* orthorhombic V₁₁Ir (Immm, #71): DFT-PBEsol electronic density of states near the Fermi level (within about 0.4 eV) 1.220 states/eV per atom, GH 62.61 GPa, E_Hill 171.4 GPa, Poisson's ratio (Hill) 0.369, longitudinal wave velocity of the polycrystalline aggregate 6.116 km s⁻¹, transverse sound velocity vt of the polycrystalline aggregate 2.790 km s⁻¹
* monoclinic Co₂NiCu (P2₁/m, #11): PET-OMat-S (machine-learned potential) GH 78.64 GPa, E_Hill 206.3 GPa, Poisson's ratio (Hill) 0.312, longitudinal wave velocity of the polycrystalline aggregate 5.647 km s⁻¹, transverse sound velocity vt of the polycrystalline aggregate 2.953 km s⁻¹, Debye temperature ΘD from the average sound velocity 441.5 K
* tetragonal CuAl₃As₂S₂ (P4̄m2, #115), constrained to the CuAl₃As₂Se₂ lattice: SCAN+rVV10 calculated band gap Eg 1.22 eV
* tetragonal Co₂Ag₃Al₃ (P4/mmm, #123): PBEsol+SOC calculated band gap Eg 0.00 eV
* monoclinic ordered SnS₁.₅Te₀.₂₅Se₀.₂₅ (Pm, #6): HSE06+D3(BJ) calculated band gap Eg 0.00 eV
* C4H15B11Br6Sn (P-1): rVV10 calculated band gap Eg 3.50 eV
* tetragonal Ba₂ScFeO₆ (P4/mmm, #123), uud spin arrangement: BLYP largest on-site spin moment 2.570 μB
* orthorhombic DyIrAl₂ (Cmcm, #63): DFT-HSE06 (remark: not the ground state) electronic density of states near the Fermi level (within about 0.2 eV) 0.413 states/eV per atom, spin polarisation in the vicinity of the Fermi level 9.79 %, largest on-site spin moment 5.089 μB